Compound  Symmetry  Case  Functional  Remark  Principal ⁶⁹Ga hyperfine value (smallest in size) [MHz]  Principal ⁶⁹Ga hyperfine value (middle in size) [MHz]  Principal ⁶⁹Ga hyperfine value (largest in size) [MHz]
wurtzite GaN  P63mc  vacancy of N, charge +2, spin 1/2, about C3v symmetry, nucleus: Ga with 3 N at 1.88 Å, 3.58 Å from the atom with the most spin  HSE  this charge is never the stable one; rough, as it's sensitive to the k-mesh; the isotropic part lacks core polarization  22.5  -31.7  -31.7